First-principles data

When TaIrGe (space group F-43m) is calculated with mBJ, the electron effective mass m* is 0.29 m_0.
When MgAuZn2Se4 (space group I-42m) ((001) in-plane biaxial strain of -1.2%) is calculated with HSE06, the calculated electronic band gap is 0.00 eV.
We ran PBEsol on ordered Ga0.8Al0.2N (space group I-4) and found that its electron effective mass m* is 0.19 m_0.
When Mg2Cd2Zn2SeS5 (space group P1) is calculated with PBEsol, the formation enthalpy is -0.93 eV atom⁻¹.
When ordered Mg0.5Zn0.5O (space group P-6m2) (under 8 GPa pressure) is calculated with r2SCAN, the volumetric strain is -4.719 %.
We ran WC on RbKBaSrCl6 (space group R3) and found that its calculated lowest direct band-gap energy E_dir is 5.385 eV.
When Pt3Mg (space group Cmmm) is calculated with rev-vdW-DF2, the lowest zone-center optical phonon frequency (negative if imaginary) is 74.88 1/cm.
When Zr2RuIn (space group P4/mmm) is calculated with AM05, the atomic volume is 19.5 A^3/atom.